Simulation summary

hybrid DFT (HSE06) gives K2Sn(AsO4)2 (space group No. 147) a theoretical direct gap Eg^dir of 5.09 eV, a theoretical band gap with SOC of 5.03 eV and a theoretical lowest direct energy gap with spin–orbit effects of 5.08 eV.
hybrid DFT (HSE06) predicts that Cs3KCu2P2 (space group Pm) has a theoretical direct gap Eg^dir of 1.63 eV and a theoretical band gap with SOC of 1.49 eV.
hybrid DFT (HSE06) predicts that CsK2AsF6 (space group P21/c) has a theoretical direct gap Eg^dir of 5.79 eV and a theoretical band gap with SOC of 5.77 eV.
hybrid DFT (HSE06) predicts that Na6Be2O5 (space group No. 136) has a theoretical direct gap Eg^dir of 3.88 eV and a theoretical band gap with SOC of 3.58 eV.
r2SCAN+rVV10 gives RbTlSe5 (space group No. 8) a theoretical direct gap Eg^dir of 1.02 eV and a theoretical band gap with SOC of 0.72 eV.
Experiment gives Tl4SiS4 (phase not stated) a band gap of 2.2 eV. hybrid DFT (HSE06) predicts that Tl4SiS4 (space group No. 9) has a theoretical direct gap Eg^dir of 2.68 eV, a theoretical band gap with SOC of 2.19 eV and a theoretical lowest direct energy gap with spin–orbit effects of 2.48 eV.
hybrid DFT (HSE06) predicts that RbAlSiO4 (space group Pna21) has a theoretical direct gap Eg^dir of 6.25 eV and a theoretical band gap with SOC of 6.25 eV.
hybrid DFT (HSE06) gives KCm(NH2)4 (space group C2/c) a theoretical direct gap Eg^dir of 3.87 eV and a theoretical band gap with SOC of 3.49 eV.
GW (G₀W₀@r2SCAN) predicts that BaGe2P2 (space group No. 105) has a theoretical direct gap Eg^dir of 1.42 eV, a Z_VBM of 0.75, a renormalisation factor Z at the conduction-band minimum of 0.78, a theoretical band gap with SOC of 1.32 eV and a theoretical lowest direct energy gap with spin–orbit effects of 1.42 eV.
hybrid DFT (HSE06) gives GdZnPO (space group No. 166) a theoretical direct gap Eg^dir of 2.07 eV.
hybrid DFT (HSE06) gives BaAg2Te2 (space group No. 2) a theoretical direct gap Eg^dir of 1.66 eV, a theoretical band gap with SOC of 1.48 eV and a theoretical lowest direct energy gap with spin–orbit effects of 1.48 eV.
hybrid DFT (HSE06) gives Zn2CoF6 (space group No. 146) a theoretical direct gap Eg^dir of 4.47 eV.